DFT results

rVV10 predicts that HgCl2 (Fm-3m, No. 225) (remark: doubtful: it includes the strain energy of another functional's geometry) has a formation energy of -0.52 eV atom⁻¹. In experiments on HgCl2 (Pnma), the formation enthalpy is -224.3 kJ/mol (298.15 K). PET-MAD-S 1.6 (machine-learned potential) predicts that Mo6SnPb (P4/mmm, No. 123) has a formation energy of 0.45 eV atom⁻¹. DFT (r2SCAN) predicts that Mo3Se4Te2 (P3m1, No. 156) (remark: doubtful: it includes the strain energy of another functional's geometry) has a formation energy of -0.56 eV atom⁻¹. rev-vdW-DF2 predicts that SrMg2Zn2 (I4/mmm, No. 139) (remark: doubtful: it includes the strain energy of another functional's geometry) has a formation energy of -0.21 eV atom⁻¹. SevenNet-0 (machine-learned potential) gives PbHg3STe3 (R3m, No. 160) a formation energy of -0.18 eV atom⁻¹. PET-OMAD-S (machine-learned potential) predicts that CS2 (Cmce, No. 64) (remark: doubtful: it includes the strain energy of another functional's geometry) has a formation energy of 0.37 eV atom⁻¹. hybrid DFT (HSE06) predicts that CdZr3C2 (P63/mmc, No. 194) (remark: doubtful: it includes the strain energy of another functional's geometry) has a formation energy of -0.81 eV atom⁻¹. DFT (LDA) predicts that Hf8NiAg3 (P4/mmm, No. 123) (remark: doubtful: it includes the strain energy of another functional's geometry) has a formation energy of -0.16 eV atom⁻¹. hybrid DFT (HSE06) predicts that Mn2Au4Pd3 (C2/m, No. 12) (remark: not the ground state) has a formation energy of -0.42 eV atom⁻¹. PET-MAD-S 1.6 (machine-learned potential) gives HgSn3TeSe3 (Amm2, No. 38) a formation energy of -0.32 eV atom⁻¹. vdW-DF-C09 gives K4CuCl5 (R3m, No. 160) (remark: doubtful: it includes the strain energy of another functional's geometry) a formation energy of -1.68 eV atom⁻¹. hybrid DFT (HSE06) gives ScHfTaO6 (P-31c) (remark: doubtful: it includes the strain energy of another functional's geometry) a formation energy of -3.39 eV atom⁻¹. MACE-MPA-0 (machine-learned potential) predicts that NbRu4Mo (C2/m, No. 12) has a formation energy of 0.13 eV atom⁻¹. DFT-PBEsol gives Zr7Rh6 (R-3m, No. 166) a formation energy of -0.69 eV atom⁻¹. PET-OMat-S (machine-learned potential) predicts that TaAl2C2 (P63/mmc, No. 194) has a formation energy of -0.16 eV atom⁻¹. DFT (LDA) predicts that Sr2ScTaO6 (P4/mmm, No. 123) has a formation energy of -3.52 eV atom⁻¹. DFT-PBEsol predicts that HfRhCoGa (F-43m, No. 216) has a formation energy of -0.67 eV atom⁻¹. SevenNet-0 (machine-learned potential) gives SrIr3Al2 (P6/mmm, No. 191) a formation energy of -0.66 eV atom⁻¹. DFT-PBEsol gives Zr2SnB (R-3m, No. 166) a formation energy of -0.63 eV atom⁻¹. DFT (r2SCAN) predicts that Ba6Zn2AgIn3 (Immm, No. 71) has a formation energy of -0.34 eV atom⁻¹. MACE-MPA-0 (machine-learned potential) gives NiAuAgIn (F-43m, No. 216) a formation energy of -0.01 eV atom⁻¹. hybrid DFT (HSE06) predicts that Ba2Ca2ZnCd (Amm2, No. 38) (remark: doubtful: it includes the strain energy of another functional's geometry) has a formation energy of -0.13 eV atom⁻¹. r2SCAN+SOC predicts that Rh7Tl (Fm-3m, No. 225) has a formation energy of 0.09 eV atom⁻¹. BEEF-vdW predicts that Na3Ba3As2Bi (P-62m) has a formation energy of -0.85 eV atom⁻¹.